r²SCAN on HSE06 geometries predicts that a Sc_{Mg}-F_{O} pair in magnesium oxide (MgO) (charge 0, spin 1, about Cs symmetry, nucleus: O with 6 Mg at 2.10 to 2.14 Å, 3.59 Å from the atom with the most spin, mean of 2 alike) (remark: the ground state is unsure) has a ¹⁷O quadrupolar coupling constant C_Q of 0.30 MHz and a spin-up minus spin-down electron count in the atom's Voronoi cell of 0.022 electrons.
CCSD(T)//ωB97X-D3(BJ) predicts that the gas-phase oxygen atom transfer reaction RuCl2(CO)2 + N2O → RuOCl2(CO)2 + N2 (remark: the same calculation in ωB97M-V missed its lab check on transition metals' reaction enthalpies; spin-contaminated; a ground state's spin is unsure) has a Δ_rH(298 K) of -111.3 kJ mol⁻¹.
HSE06 predicts that oxygen-vacancy–fluorine complex near the interface of an amorphous Al2O3 film on amorphous SiO2 (1.2 Å into the amorphous Al2O3 from interface 2) (remark: one site in one model; a lower structure may be missing; not checked against measurements) has a F binding energy relative to interstitial F 4.7 Å into a-SiO2, positive if bound, E_F at the VBM of a-Al2O3 of 2.97 eV and a binding energy (positive if bound) relative to interstitial F 4.7 Å into the amorphous SiO2, Fermi level at mid-gap of amorphous Al2O3 of 2.97 eV.
ωB97M-V/SMD//B3LYP-D4 predicts that the aqueous cleavage of the Si-C bond of SiF3-C6H5 (a cluster model of a low-k film, as made or after a plasma) by water (3 further explicit waters, in pure water, an alternative to the lowest path found, associative path) (remark: this method missed its lab check) has a ΔG‡(25 °C, largest rise from reactants or any earlier minimum) of 123.3 kJ mol⁻¹.